Calculated properties

1. Sc4SiGeS2 (#119), in the unit cell of Y4SiGeS2: GGA-PBEsol density of states within about 0.2 eV of the Fermi energy 0.210 states/eV per atom
2. Au5Ni (#65): r²SCAN density of states within about 0.2 eV of the Fermi energy 0.419 states/eV per atom
3. GaHg3Sr (#107), +1.5% [100] uniaxial strain: r²SCAN density of states within about 0.2 eV of the Fermi energy 0.418 states/eV per atom, strain energy E_s 0.633 meV/atom, uniaxial stress (tension positive) 0.576 GPa
4. InZr3Hf2 (#123): r²SCAN density of states within about 0.2 eV of the Fermi energy 1.148 states/eV per atom, polarization-averaged intraband plasma energy 4.155 eV, basal-plane Drude plasma energy ħω_p 4.474 eV, Drude plasma frequency for light polarized along c 3.428 eV, mean ρ_0 × λ over crystal directions 11.51 10⁻¹⁶ Ω m², basal-plane ρλ 9.471 10⁻¹⁶ Ω m²
5. NiIr3 (#166): LDA density of states within about 0.2 eV of the Fermi energy 1.217 states/eV per atom, average v_F 4.191 10⁵ m/s, largest local spin magnetic moment μ_spin 0.000 Bohr magnetons
6. AuIn2 (Fm-3m), +1.6% uniaxial strain along [111]: HSE density of states within about 0.2 eV of the Fermi energy 0.306 states/eV per atom, average v_F 13.58 10⁵ m/s, uniaxial stress (tension positive) -0.059 GPa
7. WC-type NbN, +3% [11-20]/[1-100] shear strain: HSE density of states within about 0.2 eV of the Fermi energy 0.030 states/eV per atom, strain energy E_s 6.571 meV/atom, shear component of the stress tensor 6.656 GPa
8. AlWO4 (#65): r2SCAN+SOC density of states within about 0.2 eV of the Fermi energy 0.166 states/eV per atom
9. Ag4PdCa (#216): r2SCAN+SOC density of states within about 0.2 eV of the Fermi energy 0.260 states/eV per atom
10. CdScLaZn (#216): HSE03 density of states within about 0.2 eV of the Fermi energy 0.934 states/eV per atom, average v_F 3.446 10⁵ m/s
11. Au3Ca2 (#164), in the unit cell of Ca2Cu3: HSE density of states within about 0.2 eV of the Fermi energy 0.290 states/eV per atom
12. GaZn2MgCa (#119): HSE03 density of states within about 0.2 eV of the Fermi energy 0.412 states/eV per atom, second-order elastic constant C11 38.45 GPa, second-order elastic constant C12 57.22 GPa, second-order elastic constant C13 44.56 GPa, second-order elastic constant C33 58.21 GPa, second-order elastic constant C44 27.21 GPa
13. MoSi2-type Au2Al (I4/mmm), +1% biaxial strain in the (001) plane, other dimensions held: rSCAN density of states within about 0.2 eV of the Fermi energy 0.233 states/eV per atom, average v_F 12.14 10⁵ m/s
14. Zn4CuPdLa2 (#38): optB86b-vdW density of states within about 0.2 eV of the Fermi energy 0.464 states/eV per atom
15. ZnIr2Mg3Si2 (#156): MS-PBEl density of states within about 0.2 eV of the Fermi energy 0.208 states/eV per atom
16. Sc4AsSe3 (Cmmm), +2% biaxial strain in the (001) plane: LDA density of states within about 0.2 eV of the Fermi energy 0.508 states/eV per atom
17. Si9C (#160): GGA-PBEsol density of states within about 0.2 eV of the Fermi energy 0.079 states/eV per atom
18. SnInNb4Hf4 (#65): HSE density of states within about 0.2 eV of the Fermi energy 0.651 states/eV per atom
19. Cu2BaSi (#59): r2SCAN+rVV10 density of states within about 0.2 eV of the Fermi energy 0.314 states/eV per atom
20. Al3Cu2PtZr3 (#189): HSE density of states within about 0.2 eV of the Fermi energy 0.368 states/eV per atom, isotropic shear modulus μ (Hill approximation) 80.35 GPa, Hill Young's modulus E_H 202.3 GPa, second-order elastic constant C11 228.5 GPa, second-order elastic constant C12 80.68 GPa, second-order elastic constant C13 106.4 GPa
21. CoNi2Ga3 (P4/mmm), at 6 GPa: OFR2 density of states within about 0.2 eV of the Fermi energy 0.498 states/eV per atom
22. Pd2YLa (#38): GAM (remark: doubtful: it relaxed to a cell whose proportions differ from the given one's by over 8%) density of states within about 0.2 eV of the Fermi energy 0.845 states/eV per atom, average v_F 3.441 10⁵ m/s
23. CsN2 (#139), in the unit cell of CsO2: GGA-PBEsol density of states within about 0.2 eV of the Fermi energy 0.559 states/eV per atom, average v_F 4.315 10⁵ m/s, polarization-averaged intraband plasma energy 3.815 eV, basal-plane Drude plasma energy ħω_p 3.379 eV, Drude plasma frequency for light polarized along c 4.563 eV, mean ρ_0 × λ over crystal directions 16.73 10⁻¹⁶ Ω m²
24. Sn2Ge3 (#166): r²SCAN density of states within about 0.2 eV of the Fermi energy 0.064 states/eV per atom
25. SrPd (R-3m): r2SCAN+SOC density of states within about 0.2 eV of the Fermi energy 0.699 states/eV per atom
26. Ti3ZnAl2 (Cmmm): r2SCAN+SOC density of states within about 0.2 eV of the Fermi energy 0.859 states/eV per atom
27. Zn2La2Ba (#65): WC density of states within about 0.2 eV of the Fermi energy 1.477 states/eV per atom
28. NbMo5 (Cmmm): LDA density of states within about 0.2 eV of the Fermi energy 0.542 states/eV per atom
29. Ag2Au2ZrScMg2 (#115): r²SCAN density of states within about 0.2 eV of the Fermi energy 0.552 states/eV per atom
30. Pt2Mo-type MoNi2 (Immm), -3% biaxial strain in the (001) plane: LDA density of states within about 0.2 eV of the Fermi energy 0.660 states/eV per atom, average v_F 3.924 10⁵ m/s
31. AlIn2Ti3 (#123), in the unit cell of Sc3In2Al: r2SCAN+SOC density of states within about 0.2 eV of the Fermi energy 0.926 states/eV per atom
32. Pb5Sn2Si (#156): HSEsol density of states within about 0.2 eV of the Fermi energy 0.180 states/eV per atom